DFT results

[r2SCAN] non-crystalline In-Zn oxide of metal composition In:Zn = 2:1, Zn atom (bonded to 4 O; to 5 O without the defect; 3.34 Å from the defect) at interstitial H (charge -1; as H on metal; nearest metals Zn at 1.7 Å, In at 2.1 Å, In at 3.0 Å, Zn at 3.3 Å and In at 3.9 Å) (remark: not checked against measurements; a learned potential made the glass; usually not the lowest form at this charge; without the cell's charged background, about 0.2 eV higher per unit of positive charge; with the core hole its sign may differ): initial-state Zn 1s core-level binding energy shift relative to the Zn average in the defect-free film = -0.05 eV, initial-state chemical shift of the Zn 1s XPS binding energy from the same atom's defect-free value = 0.05 eV